Computed values

According to LDA on r2SCAN+rVV10 geometries, a freestanding ($\bar{1}$11)-oriented monoclinic ZrO$_2$ (P21/c) thin film with a thickness of 8 cation layers (bare) (remark: not checked against measurements) has a surface energy (mean of both faces) of 1.29 J/m², an energy relative to the bulk monoclinic (P21/c) phase of 223.8 meV per cation and a magnitude of the difference between its faces' vacuum levels of 0.00 eV.